Calculated properties

When RuNb3 in #123 is calculated with DFT-r2SCAN, the density of states within about 0.4 eV of the Fermi level is 0.657 states/eV per atom and the highest zone-centre vibration of the computed cell is 252.6 cm⁻¹.